compound & case & functional & result \\
\hline
monoclinic (P21/c) HfO2 with Gd on 6.25% of the cation sites, Ti on 3.12% of the cation sites and compensating vacancies on 1.56% of the O sites & stress-free, one quasi-random Hf29Gd2TiO63 cell & r²SCAN+rVV10 & ECN of O 3.4; average bond length of O 2.125 Å \\
Al at a (20$\bar{2}$1)[1$\bar{2}$10] STGB in hcp Ru & substituting for Ru, 1.39 solute atoms per nm² & DFT-r2SCAN & minimum Al-Ru internuclear distance 2.69 Å; net atomic charge of the Al solute from Bader analysis 1.85 e; expansion normal to the boundary relative to the clean boundary 0.01 Å \\